beta-Ga2O3 (C2/m), Fe on Ga's site next to Si on Ga's site, in its lowest form at each charge by r2SCAN (remark: the pair may not be bound; the supercell may bias an open shell's anisotropy; not checked against measurements) => lowest of the three principal elastic dipole components, charge +2, Fermi level pinned to the VBM (positive = lattice dilation) -8.1 eV, P_2 (principal elastic dipole components ordered P_1 ≤ P_2 ≤ P_3, positive = expansive), q = +2, E_F = E_VBM -7.2 eV, highest principal component of the elastic dipole tensor, P_max (charge state +2, Fermi level at the valence band maximum, positive for expansion of the host) -2.2 eV
Ni substituting for Al at the Σ3 (112)[1-10] symmetric tilt grain boundary in CsCl-type RhAl, one solute atom per 0.87 nm² by RPBE (remark: not checked against measurements) => Δ(2γ_int) per solute atom in the Rice-Wang model, solute at its most stable site on either fracture surface (negative = embrittling) 0.69 eV
oxidation of the Ge–Si bond in GeH3-SiH3 (a cluster model of SiGe) by aqueous H2O2 in the presence of NH3, 3 additional explicit water molecules, 1 M preassociated etchant, stepwise oxidation by ωB97M-V/C-PCM//B3LYP-D4 (remark: this method missed its lab check) => relative Gibbs energy of the pre-reactive complex (25 °C, separated reactants as zero) 37.8 kJ/mol, ΔG_TS1 relative to the sum of the isolated reactants (Si–O bond making, T = 25 °C) 63.9 kJ/mol, G_rel (intermediate, scissile bond intact, 25 °C, zero at separated reactants) 58.8 kJ/mol, Gibbs energy of the second transition state relative to the separated reactants (Ge-O forms, Ge-Si breaks, O-O breaks and H transfer, 25 °C) 83.9 kJ/mol, ΔG(separated reactants → product complex) at 25 °C -391.6 kJ/mol
silicon-I, substitutional Ga impurity complexed with a substitutional Ga impurity, net magnetization 0 μB (q = 0), 1 μB (q = -1) by HSE06 (remark: such barriers missed their lab check, and real ones can be far lower) => ΔE_b for e⁻ capture (Marcus), initial charge state 0 0.08 eV, Marcus barrier height for hole trapping at the defect with charge -1 0.06 eV
Mn diffusion along the Σ17 (410)[001] symmetric tilt grain boundary in fcc Cu by RPBE (remark: the same calculation in r2SCAN missed its lab check; may depend on the cell's width) => activation energy for migration of the Mn interstitial or interstitialcy along [001] 0.71 eV, activation energy for migration of the Mn interstitial or interstitialcy along [1-40] 1.53 eV
cubic aluminum arsenide, N-for-As substitution complexed with a vacancy on the As sublattice, in the energetically most favorable arrangement on its migration route by HSE06 (remark: not checked against measurements) => lowest of the three principal elastic dipole components, charge -1, Fermi level pinned to the VBM (positive = lattice dilation) -33.2 eV, P_2 (principal elastic dipole components ordered P_1 ≤ P_2 ≤ P_3, positive = expansive), q = -1, E_F = E_VBM -31.2 eV, highest principal component of the elastic dipole tensor, P_max (charge state -1, Fermi level at the valence band maximum, positive for expansion of the host) -17.7 eV
the reaction Ni(iPr-amd)2* → Ni(CH3CH(CH3)NC(CH2)NCH(CH3)CH3)(iPr-amd)* + H* on Ni/Si-terminated NiSi(111) precovered with 7.8 Ni per nm², 1.54 nm² cell, iPr-amd: N,N'-diisopropylacetamidinate by r²SCAN+rVV10//rev-vdW-DF2 (remark: the same calculation in rev-vdW-DF2 missed its lab check on clean surfaces' barriers; the surface itself rearranges; close to its periodic image, so may depend on the cell's size; the clean surface was searched harder than the layer; it binds differently on the clean surface) => ΔE_a,app (covered − clean), with gas-phase reference states -1.16 eV
alpha-gallium nitride, K-for-Ga substitution, charge -1, spin 1/2, about Cs symmetry, nucleus: N with 3 Ga at 1.94 to 1.96 Å and 1 K at 2.33 Å, with the most spin by HSE06 => ¹⁴N isotropic hyperfine coupling constant 31.9 MHz, ¹⁴N dipolar HFCC A_dip (A∥ = A_iso + 2A_dip) 39.4 MHz, ¹⁴N nuclear quadrupole coupling constant 3.95 MHz, asymmetry parameter of the electric-field-gradient (EFG) tensor 0.04, atomic spin population (Voronoi partitioning) 0.831 electrons, s-orbital spin population in the atom's PAW sphere 0.022 electrons
Al2O3 on (001) germanium, Ge atom (bonded to 1 N at 1.92 Å and 3 Ge at 2.43 to 2.54 Å; bonded to the added N; 1.9 Å into the Ge from the interface) at a Ge dangling bond (backed by three Ge) with N in place of the Ge (charge 0; 1.1 Å into the Ge from the interface) in a stack by r²SCAN ΔSCF on HSE06 geometries (remark: atoms' shifts narrowly missed their lab check; one small model of the interface) => Ge 2p XPS chemical shift from the mean binding energy inside the defect-free germanium 0.17 eV
bixbyite indium(III) oxide, Er-for-In substitution, In(C2) site, q = +2, without phonon-carrier scattering, n_def = 1e20 cm⁻³ by PBEsol (partly with r²SCAN force constants) + T-matrix and Boltzmann transport (remark: the same calculation in r2SCAN missed its lab check on dopants that give free carriers) => phonon thermal conductivity at 300 K with the defect's mass mismatch but unchanged force constants 12.4 W m⁻¹ K⁻¹
the reaction Ir(cod)(Cp)* → Ir(Cp)* + cod* on Ir(211) precovered with 1.6 (Cp) per nm², 1.82 nm² cell, cod: 1,5-cyclooctadiene by r²SCAN+rVV10//rev-vdW-DF2 (remark: the same calculation in rev-vdW-DF2 missed its lab check on clean surfaces' barriers; an adsorbate's ring lies on the surface, and has nearly left its metal; the barrier may be far too high, as the path may not begin at the reactant's lowest pose; the path may rise further; only an estimate, as no saddle converged) => forward activation barrier from the adsorbed reactant 2.90 eV
amorphous SiO_x (x = 1.5) in a supercell of composition Si44O66, one NH3 molecule, at rest in the lowest-energy site of one cell, centered 2.47 Å from the nearest atom of the pristine glass, shortest contact N–Si 2.18 Å by r²SCAN+rVV10 (remark: the glass is a bond-switching model) => guest harm. vib. freq. (7th highest, glass fixed) 630 cm⁻¹, guest harm. vib. freq. (8th highest, glass fixed) 630 cm⁻¹, guest harm. vib. freq. (9th highest, glass fixed) 260 cm⁻¹, guest harm. vib. freq. (10th highest, glass fixed) 210 cm⁻¹, guest harm. vib. freq. (11th highest, glass fixed) 190 cm⁻¹, guest harm. vib. freq. (12th highest, glass fixed) 170 cm⁻¹
AlSc (Pm-3m), Ir diffusion by exchange with a vacancy, occupying the Al lattice site, associated with a missing Al atom by RPBE on r²SCAN geometries (remark: not checked against measurements) => binding energy of the solute–vacancy pair (positive values mean binding) 0.28 eV
amorphous InGaZnO4 with a surface OH density of 6.9 nm⁻², Zr atom (in C4H13N2OZr; bonded to O and 2 N, and to 2 O of the surface) of the adsorbed product of the step O-Zr(NMe2)3* + H2O → O-Zr(NMe2)2(OH)* + HNMe2 (earlier: Zr(NMe2)4 binds at O-H and loses NMe2 as HNMe2), adsorption density 0.86 nm⁻² by r²SCAN on r²SCAN+rVV10 geometries (remark: one small patch, and a learned potential made the glass; the surface is metastable, as it has a lower form; the product may have lower forms) => ground-state q_Bader(Zr) 2.52 e, final-state Bader charge of Zr, including the core-hole charge 2.50 e, adsorbate Bader electron gain in the core-hole state (overstates charge transfer) 0.40
wurtzite-phase ZnO(0001) with a bridging OH density of 5.6 nm⁻², etch step *Zn + *OH + HF(g) + HF(g) → *Zn-F + HF(g) + H2O(g) (HF turning OH into H2O, with a second HF as the proton's relay), 1.08 nm² surface cell by r²SCAN+rVV10 (remark: the polar slab has an unscreened field) => slab HOMO energy vs. vacuum before the reaction step -4.21 eV, LUMO level of the slab before the etch step (E_vac = 0) -2.67 eV, top of the slab's occupied states relative to vacuum at the end of the step, with any evolved gas removed -4.83 eV, vacuum-aligned lowest unoccupied level of the product slab, free of gaseous products -3.26 eV
amorphous In-Zn mixed oxide with a molar In-to-Zn ratio of 1:5, Zn atom (with a share of the trapped electrons; neighbours O at 2.01, 2.08 and 2.15 Å; nearest metal In at 2.61 Å; 5.16 Å from the defect) at interstitial H (charge -1; as a hydroxyl; nearest metals Zn at 2.3 Å, Zn at 2.5 Å, Zn at 2.5 Å, Zn at 2.5 Å and In at 2.8 Å) by LAK ΔSCF on r²SCAN geometries (remark: not checked against measurements; a learned potential made the glass; it may ionize in a larger cell; metals trap two of the electrons, and in HSE06 such forms are almost never as stable as charge +1; includes a lasting rearrangement of the glass; without the cell's charged background, about 0.2 eV higher per unit of positive charge) => E_B(Zn 2p) − ⟨E_B(Zn 2p, defect-free film)⟩ 0.13 eV